Calculated properties

| compound | symmetry | system | method | remark | E_surf [J/m^2] |
|---|---|---|---|---|---|
| Hf5Zn(010) slab | Cmmm, no. 65 | 6.5 Å thick film | DFT (PBEsol) | - | 2.15 |
| GdKTe2(10-10) slab | R-3m, no. 166 | 7.7 Å thick film | DFT (r2SCAN) | - | 0.63 |
| ordered NaCl0.8Br0.2(110) slab | C2/m, no. 12 | 3.8 Å thick film | hybrid DFT (HSE06) | - | 0.33 |
| CuMnBiSe3 | P21/m | (100) surface, 15.1 Å film | DFT (r2SCAN) | not the ground state | 0.19 |
| AuRu4Sc5(101) slab | P4/mmm, no. 123 | 9.4 Å thick film | WC | doubtful: it includes the strain energy of another functional's geometry | 2.28 |
| ordered InP0.4Sb0.6(010) slab | Immm, no. 71 | 5.8 Å thick film | SevenNet-l3i5 (machine-learned potential) | - | 0.19 |
| Ca3YZr2N6 | C2/m | (010) surface, 10.0 Å film | hybrid DFT (HSE06) | doubtful: it includes the strain energy of another functional's geometry | 1.96 |
| AgITe(100) slab | C2/m, no. 12 | 10.9 Å thick film | hybrid DFT (HSE06) | doubtful: it includes the strain energy of another functional's geometry | 0.05 |